Calculated properties

compound, symmetry, case, functional, remark, substitution energy [eV]
HfNi2Si2, "I4/mmm, #139", "Bi_Si, 1 in 10", SevenNet-0 (machine-learned potential), -, 3.1
TaTi3Si4, Pmmm, "Sn substituting for Ta, 1 in 4", PET-OMat-S (machine-learned potential), -, 1.7
6R-calcium disilicide, "R-3m, #166", "Ga_Si (site 1 of 2), 1 in 16", DFT-LDA, doubtful: it includes the strain energy of another functional's geometry, -0.1
Te2GeO6, "P2_1/c, #14", "Cl_O (site 2 of 3), 1 in 24", MACE-MPA-0+D3(BJ) (machine-learned potential), -, 1.6
Rh6B2Sn5, "P-62m, #189", "O_B (site 1 of 2), 1 in 4", SevenNet-0 (machine-learned potential), -, 2.8
HfSnO4, "Cmmm, #65", "Bi_Hf, 1 in 4", MACE-MPA-0 (machine-learned potential), -, 7.8
boron arsenide, -, "Ge_As in a sheet, 1 in 16", DFT (PBE), doubtful: it includes the strain energy of another functional's geometry, 1.0
TiNbCo4, F-43m, "Ni substituting for Co, 1 in 16", MACE-MPA-0 (machine-learned potential), -, -0.1
Ge3Si3N8, Cc, "Sb substituting for Ge (site 2 of 3), 1 in 6", DFT (PBEsol), -, 3.7
Pb2Sn4Se3Te3, P2/m, "In substituting for Sn (site 2 of 2), 1 in 8", DFT (PBE), "doubtful: the cells may differ in a second way, such as a distortion that only some of them made, so their differences needn't come from the stated change", 0.0
beta-gallium(II) selenide, -, "I_Se, under +2.4% of biaxial strain in the (0001) plane, 1 in 16", SevenNet-l3i5+D3(BJ) (machine-learned potential), -, 0.2
double perovskite barium magnesium tungstate, -, "Sb_Mg, 1 in 4", DFT-LDA, doubtful: it includes the strain energy of another functional's geometry, 6.6
Ca3Hg3As2P, P3, "Si substituting for As (next to 6 Ca and 3 Hg), 1 in 6", DFT (PBE), -, 0.9
lithium metagermanate, "Cmc2_1, #36", "Al_Ge, 1 in 6", PBE+D3(BJ), doubtful: it includes the strain energy of another functional's geometry, -0.8
SiSn, Ama2, "As substituting for Si (3-fold site), 1 in 16", DFT (PBEsol), -, -0.4
ordered Mg0.5Zn0.5O, "Pmma, #51", "Al_Zn, 1 in 8", optB88-vdW, doubtful: it includes the strain energy of another functional's geometry, -2.1
ordered Sn0.75Ge0.25O2, "Immm, #71", "Ga_Sn (site 1 of 2), 1 in 6", DFT (PBEsol), -, 1.5
TiSe2O6, P21/c, "Ta substituting for Ti, 1 in 4", DFT (PBE), -, 0.9
InAlS3, R-3, "Si substituting for Al, 1 in 6", DFT (PBEsol), -, 2.2
Hf3Rh3Si2Ge, P3, "As substituting for Si (next to 3 Hf and 6 Rh), 1 in 6", DFT-LDA, doubtful: it includes the strain energy of another functional's geometry, 0.7
K2PtCl6-type rubidium hexachlorotitanate, -, "W_Ti, 1 in 4", r2SCAN meta-GGA, doubtful: it includes the strain energy of another functional's geometry, 4.3
zirconium disilicide, "Fddd, #70", "Ni_Si, 1 in 24", DFT (PBE), -, 1.4
Hf2Ti4C3N3, "C2, #5", "S_N (site 2 of 3), 1 in 9", PET-MAD-S 1.6 (machine-learned potential), -, 1.8
diamond cubic silicon, -, "Sb_Si, 1 in 32", DFT (PBE), -, 1.0